Calculated properties

Crystal, Symmetry, System, Theory, Remark, Result
monoclinic Sn2Ge3 (tin germanide), Cm, "neutral interstitial O, 30-atom cell, Sn-rich", WC, doubtful: it includes the strain energy of another functional's geometry, energy of formation -1.47 eV
monoclinic Ca2Pd3Sb2 (calcium palladium antimonide), C2/m, "(100) slab, 9.9 Å film", PET-MAD-S 1.6 (machine-learned potential), -, surface formation energy 0.78 J/m2
Na2YBiTe4, P2/m, "Mg substituting for Bi, 1 in 4", MS0, doubtful: it includes the strain energy of another functional's geometry, substitution energy E_sub -0.46 eV
rhombohedral InGaAl5P7 (indium gallium aluminum phosphide), R3m, "neutral P vacancy defect (site 4 of 7), 42-atom cell, from the pure elements", MACE-MPA-0 (machine-learned potential), -, energy of formation 3.59 eV
gamma-TiAl, -, "As-for-Al substitution, 4.17% As", HSE12, -, average DOS within approximately ±0.4 eV of the Fermi level 0.482 states/eV per atom
MgLaPtIn3, Pmma, -, MVS, -, calculated Eg 0.00 eV
rhombohedral Au-Zn-Sn compound Au6Zn8Sn, R-3, -, BEEF-vdW, -, average DOS within approximately ±0.4 eV of the Fermi level 0.258 states/eV per atom
CdHg4SeTe4, Imm2, "(010) surface, 4.6 Å film", hybrid DFT (HSE06), -, calculated min. direct gap 1.726 eV
tetragonal Ti-Ta-Al compound Ti4TaAl5(110) surface, P4/mmm, 4.0 Å film, hybrid DFT (HSE06), doubtful: it includes the strain energy of another functional's geometry, surface formation energy 1.89 J/m2
MgLa2, Cmcm, -, PET-OMat-S (machine-learned potential), -, V/N 33.6 Å^3/atom
MgZn4Se5, I-4, "(100) surface, 13.5 Å film", r²SCAN+D4+SOC, doubtful: it includes the strain energy of another functional's geometry, surface formation energy 0.89 J/m2
monoclinic Hf2NiP (hafnium nickel phosphide), P21/m, -, DFT-PBEsol, -, average DOS within approximately ±0.2 eV of the Fermi level 0.611 states/eV per atom
BaAgSi, Immm, "(100) surface, 8.9 Å film", DFT (r2SCAN), -, surface formation energy 0.76 J/m2
Ca4Zr3TaN8, R-3m, "Hf substituting for Zr, 1 in 6", r²SCAN+D3(BJ), -, average DOS within approximately ±0.4 eV of the Fermi level 0.127 states/eV per atom
TiOsRuSi, F-43m, -, DFT (LDA), -, E_f -0.76 eV atom⁻¹
tetragonal BaPd2SnSb (barium palladium tin antimonide), P4/nmm, "(100) slab, 9.3 Å film", DFT (r2SCAN), -, surface formation energy 0.76 J/m2
tetragonal V2NbTa2C5 (vanadium niobium tantalum carbide), I4/mmm, "(110) slab, 6.5 Å film", hybrid DFT (HSE06), -, WF 3.64 eV
trigonal Mg-Zn compound Mg7Zn, P3m1, "neutral Mg vacancy defect (site 3 of 3), 72-atom cell", AM05, -, average DOS within approximately ±0.4 eV of the Fermi level 0.368 states/eV per atom
La4Cu8Ge2Sb5P, I-42m, -, MACE-MPA-0 (machine-learned potential), -, E_f -0.57 eV atom⁻¹
orthorhombic Hf2MoPtSi2 (hafnium molybdenum platinum silicide), Pmc21, "Sn-for-Si substitution (site 1 of 2), 1 in 8", PET-OMat-S (machine-learned potential), -, substitution energy E_sub 1.72 eV
tetragonal Hg2 S4 Se1 Zn3(100) surface, I-4m2, 3.9 Å film, DFT (LDA), doubtful: it includes the strain energy of another functional's geometry, surface formation energy 0.47 J/m2
trigonal C1 N1 Si1 Ti3, P-3m1, -, DFT-PBEsol, -, average DOS within approximately ±0.4 eV of the Fermi level 0.335 states/eV per atom
tetragonal GaAl3N4 (gallium aluminum nitride), I-42m, "neutral interstitial H, 40-atom cell, from the pure elements", optB86b-vdW, doubtful: it includes the strain energy of another functional's geometry, energy of formation 3.36 eV
FeCuO, P4/nmm, "(100) surface, 11.3 Å film", hybrid DFT (HSE06), "not the ground state; doubtful: the cells may be in different spin or electronic states, so their differences needn't come from the stated change", net magnetic moment μ 1.10 μ_B/atom